Computed values

According to r²SCAN with hybrid band edges, molybdenum disulfide monolayer covered by amorphous Si$_{0.6}$La$_{0.4}$O$_{1.8}$ (remark: a learned potential made the glass; this method failed its lab check) has an electron barrier of 3.335 eV and a hole barrier of 1.93 eV.

According to r²SCAN+rVV10 with HSE06 band edges, aluminum (111)/yttrium orthoaluminate (100) has an electron barrier of 2.79 eV.

At the r²SCAN with HSE06 band edges level, Yb3Si5 on ZnO(0001) (remark: this method failed its lab check) shows an electron barrier of -0.54 eV and a hole barrier of 3.04 eV.

According to r²SCAN with HSE06 band edges, a ScCo/germanium (110) Schottky junction (remark: this method failed its lab check) has an electron barrier of 0.44 eV and a hole barrier of 0.21 eV.

At the r²SCAN+rVV10 with HSE06 band edges level, magnesium (0001)/magnesium silicon nitride (100) shows an electron barrier of 2.85 eV.

According to r²SCAN with hybrid band edges, Ge$_{7}$Sn covered by amorphous Al$_{0.8}$Zr$_{0.2}$O$_{1.6}$ (remark: a learned potential made the glass; this method failed its lab check) has an electron barrier of 3.314 eV and a hole barrier of 3.587 eV.

According to r²SCAN+rVV10 with HSE06 band edges, indium (101)/lanthanum oxychloride (001) has an electron barrier of 1.39 eV.

According to r²SCAN+rVV10 with HSE06 band edges, a HfW$_{2}$ (110) (Fd$\bar{3}$m)/gallium phosphide (110) (F$\bar{4}$3m) stack (remark: this method failed a lab check: a barrier's change between two metals on one substrate) has an electron barrier of 1.56 eV and a hole barrier of 0.65 eV.

At the r²SCAN+rVV10 with HSE06 band edges level, a HoHg (100) (Pm$\bar{3}$m)/lanthanum nitride (100) (Fm$\bar{3}$m) stack (remark: this method failed a lab check: a barrier's change between two metals on one substrate; 4f levels left out) shows an electron barrier of -0.58 eV and a hole barrier of 1.23 eV.

According to r²SCAN+rVV10 with HSE06 band edges, Cu(111) on Ca-ended CaTiO3(010) (orthorhombic perovskite structure) has an electron barrier of 1.19 eV.

At the r²SCAN with HSE06 band edges level, a ScSn$_{2}$/Cd$_{2}$SeTe (001) Schottky junction (remark: this method failed its lab check) shows an electron barrier of -0.15 eV and a hole barrier of 1.25 eV.

According to r²SCAN+rVV10 with HSE06 band edges, Im-3m Ta(110) on P-3m1 HfS2(0001) (remark: this method failed a lab check: a barrier's change between two metals on one substrate) has an electron barrier of 0.22 eV and a hole barrier of 1.63 eV.